Computed values

gas-phase dissociative ionization e⁻ + AlCl2(NMe3) → AlCl2⁺ + NMe3 + 2 e⁻
functional: CCSD(T)//ωB97X-D3(BJ)
remark: not checked against measurements
thermochemical onset at 0 K: 9.30 eV

Y-substituted polar orthorhombic ZrO2 with Y on 6.25% of cation sites and 1.56% of the O sites vacant to compensate it, (001) film at +3% biaxial strain, one quasi-random Zr30Y2O63 cell, lowest unconstrained path found for polarization reversal in 32 formula units
functional: HSE06 on r²SCAN+rVV10 geometries
calculated band-gap energy (at the transition state): 4.98 eV

anatase TiO2 co-doped with 1 B and 1 Ta on Ti sites per 8 formula units, lowest arrangement found, stress-free, space group P1, the ideal anatase cell's axes a ≤ b
functional: GGA-PBEsol
remark: the same calculation in PBEsol on the r2SCAN+rVV10 structure missed its lab check
electronic dielectric constant along a: 5.79
ε∞ along b: 6.15
ε∞ along c: 5.59

Cu (space group Fm-3m), Rh-O pair (Rh on Cu's site and interstitial O), 108-site supercell
functional: RPBE on rescaled r²SCAN geometries
remark: not checked against measurements
E_bind for the most energetically favourable geometry found (positive if bound): 0.001 eV